Simulation summary

SrLaSi4 in I-4m2 by r2SCAN => heat of formation -0.6 eV atom⁻¹
RhPt3Sn4 in P2/m by r2SCAN => heat of formation -0.6 eV atom⁻¹
RbKAs2P in Fmmm by r²SCAN+rVV10 => heat of formation -0.5 eV atom⁻¹
Ca5YS6 in C2/m by r2SCAN => heat of formation -2.4 eV atom⁻¹
tetragonal Ag4CuF6 in P4/mnc, no. 128 by r2SCAN => heat of formation -1.3 eV atom⁻¹
cubic La2Mn2O7 in Fd-3m, no. 227 by r²SCAN+U => heat of formation -2.7 eV atom⁻¹
TaNiRuIr in Pmmm by r2SCAN => heat of formation -0.5 eV atom⁻¹
tetragonal La2NiIr4Ge3 in P-4m2, no. 115 by r2SCAN => heat of formation -0.8 eV atom⁻¹
orthorhombic Ba6TeSe4 in Cmcm, no. 63 by r²SCAN+rVV10 => heat of formation -2.1 eV atom⁻¹
tetragonal ordered Ba0.25Sr0.75Cl2 in I4/mmm, no. 139 by r²SCAN+rVV10 => heat of formation -2.9 eV atom⁻¹
monoclinic P4O6 (phosphorus trioxide) in P21/m, no. 11 by r²SCAN+rVV10 => heat of formation -1.6 eV atom⁻¹; vs experiment: formation enthalpy -1640 kJ/mol (monoclinic, 298 K)
monoclinic Rb3Mn2Se4 in C2/c, no. 15 by r²SCAN+rVV10 => heat of formation -1.2 eV atom⁻¹
tetragonal Sc2RuIr3Si4 in P-4m2, no. 115 by r2SCAN => heat of formation -1.0 eV atom⁻¹
SrGaCmO4 in I4mm by r2SCAN => heat of formation -2.9 eV atom⁻¹
orthorhombic Ba3WN4 in Pbca, no. 61 by r2SCAN => heat of formation -1.1 eV atom⁻¹
tetragonal Sr2Au3GaSn4 in P-4m2, no. 115 by r2SCAN => heat of formation -0.5 eV atom⁻¹
tetragonal Ag4Zn in I4/m, no. 87 by r2SCAN => heat of formation 0.0 eV atom⁻¹
orthorhombic Rb4OBrCl in Cmcm, no. 63 by r²SCAN+rVV10 => heat of formation -1.7 eV atom⁻¹
tetragonal Yb2Ru3Ga10 in P4/mbm, no. 127 by r2SCAN => heat of formation -0.5 eV atom⁻¹
monoclinic Cs2K2IrO6 in C2/m, no. 12 by r2SCAN => heat of formation -1.2 eV atom⁻¹
CsCr3F9 in P6/mmm by r²SCAN+U => heat of formation -3.0 eV atom⁻¹
rhombohedral ordered RbHg1.5Zn0.5F6 in R-3m, no. 166 by r2SCAN => heat of formation -1.9 eV atom⁻¹
Rb2NbCl6 in Fm-3m by r²SCAN+rVV10 => heat of formation -2.0 eV atom⁻¹; vs experiment: formation enthalpy -1619 kJ/mol, or -1.864 eV/atom
tetragonal LaRh4As3 in P4/mmm, no. 123 by r2SCAN => heat of formation -0.8 eV atom⁻¹